First-principles data

Calculations on MgIn2ZrN4 (space group I-42m) with HSE06 (remark: doubtful) yield a formation energy of -0.6 eV/atom.